Crystal  Symmetry  System  Method  Result
L10 PtFe  P4/mmm  (110) surface, 9.5 Å film  GGA-PBE  mean density of states in a window of roughly ±0.2 eV centred on E<sub>F</sub> 0.877 states/eV per atom; spin polarization near E<sub>F</sub> -47.94 %; largest local magnetic moment (spin contribution) 3.102 μB
ordered W<sub>0.6</sub>Mo<sub>0.4</sub>(010) surface  Fmmm, no. 69  9.0 Å thick film  GGA-PBE  surface energy γ 3.1 J m-2
Fe<sub>6</sub>PtNi  Fm-3m, no. 225  Pd substitutional on Ni (Pd<sub>Ni</sub>), 1 of 4 replaced  GGA-PBE  unit-cell edge length a 7.375 Å; average nearest-neighbor distance at the 12-coordinate dopant site 2.664 Å; lattice volume change on a per-atom basis 1.186 %
ordered ZrSi<sub>0.5</sub>Ge<sub>0.5</sub>(010) surface  P2<sub>1</sub>/m, no. 11  3.9 Å thick film  GGA-PBE  surface energy γ 1.7 J m-2